Computed values

At the PBE0 level, the (100) AlGaN2 surface [P-4m2, tetragonal] (film thickness 4.7 Å) shows an ionization energy of 6.39 eV.
At the HSE06 hybrid DFT level, the (11-20) Al2AsSb surface [R3m, rhombohedral] (film thickness 6.2 Å) shows an ionization energy of 5.48 eV.